Simulation summary

trigonal ZrMo2Se4Te2 [P3m1]
functional: rev-vdW-DF2
volume: 23.0 Å³/atom